First-principles data

r2SCAN predicts that the (100) surface of Au3CuSn4 [C2/m] (10.8 Å film) (remark: doubtful: it includes the strain energy of another functional's geometry) has a surface energy γ of 0.90 J/m^2.

MACE-MPA-0 (machine-learned potential) predicts that a (001)-oriented surface of Cu3 Ni2 [Immm] (18.6 Å slab) has a surface energy γ of 1.64 J/m^2.